According to r2SCAN+rVV10, the reaction Te(C2H5)2(g) → TeC2H5* + C2H5* (dissociative adsorption; TeC2H5 goes to the Sb atom and C2H5 to the Ga atom) at two bonded surface atoms (bare Ga and bare Sb) on clean GaSb(110) (1.58 nm² cell) has a Bader charge of reacting Sb (TS) of -0.32 e, a Bader charge of reacting Ga (TS) of 0.44 e, a Bader charge of reacting Te (TS) of 0.17 e and a Bader charge of reacting C (TS) of -0.27 e. According to ωB97M-V//ωB97X-D3(BJ), gaseous IrCp(CO)(thf) (name: carbonyl(cyclopentadienyl)(tetrahydrofuran)iridium) (remark: not checked against measurements) has a VIE of 6.11 eV, an adiabatic ionisation potential (AIP) of 5.82 eV, an EA (adiabatic, anion made up of loosely associated fragments) of 0.78 eV and an anion vertical detachment energy (anion consists of loosely bound fragments) of 2.03 eV. At the r2SCAN on HSE06 geometries level, the Se–As complex (Se_Si–As_Si) in diamond cubic Si [Fd-3m, #227] (charge 0, spin 1/2, about C3v symmetry, nucleus: Si with 4 Si at 2.36 Å, 4.46 Å from the atom with the most spin, mean of 3 alike) (remark: probably depends on the cell's size; the isotropic part lacks core polarization) shows an isotropic ²⁹Si hyperfine parameter A_iso of -12.9 MHz and a ²⁹Si dipolar hyperfine coupling T (A∥ = a_iso + 2T) of 0.09 MHz. At the r2SCAN+rVV10 level, a surface Zr atom (bonded to 6 O; 1.3 Å below the adsorbate-free surface's top heavy atom) beside intact adsorbed AlMe2Cl on hydroxylated monoclinic ZrO2 (-111) facet with 4.5 μ-OH groups per nm² (surface concentration Γ = 0.75 nm⁻²) (remark: partly dissociated, with a bond stretched by over 18%; a bond of the surface opens) shows a shortest Zr-O bond distance of 2.00 Å and a max. Zr-O bond distance of 2.33 Å. According to DD-PBE0 on HSE06 geometries, Hf on Al's site next to a vacancy of Al in θ-Al2O3 [C2/m] (charge -1, spin 1/2, on the Al site with 4 O at a mean 1.77 Å and the Al site with 6 O at a mean 1.93 Å, about Cs symmetry, nucleus: O with 4 Al at 1.80 to 2.07 Å, 2.62 Å from the atom with the most spin, mean of 2 alike) has an isotropic hyperfine parameter a for ¹⁷O of -7.60 MHz, a uniaxial hyperfine constant b of the oxygen-17 nucleus (A∥ = a + 2b) of -5.26 MHz, a ¹⁷O quadrupolar coupling constant CQ of -0.98 MHz and a Voronoi spin population of the atom of 0.027 electrons. At the DFT (r2SCAN) level, a Ge dangling bond bonded to two Si atoms and one Ge atom near the interface between SiO2 and fully relaxed Si0.75Ge0.25(001) (1.4 Å into the Si0.75Ge0.25 from interface 1, total charge 0, reaction: Ge• + H2O → Ge-OH + H) (remark: one path at one site in one model; the released atom ends up bonded, not free; the products have a lower arrangement; not checked against measurements) shows a ΔEFS vs. DB⁰ + H2O(g) of 0.88 eV. According to HISS, F on N's site near the interface of SiO2 on the polar faces of GaN (3.2 Å into the GaN from interface 1, the Ga face, (0001), of GaN against SiO2) (remark: one site in one model; a metastable level in HSE06; its depth differs with its charge; the same calculation in HSE06 missed its lab check) has an ε(+2/+1) − E_VBM, GaN of 3.22 eV and an ε(+1/0) − E_VBM, GaN of 2.72 eV. According to B2GP-PLYP-D3(BJ)//ωB97X-D3(BJ), the gas-phase dissociative ionization e⁻ + W(CO)4(thf) → W(CO)4 + THF⁺ + 2 e⁻ (thf: tetrahydrofuran) (remark: not checked against measurements) has a thermodynamic threshold energy at 0 K of 11.05 eV.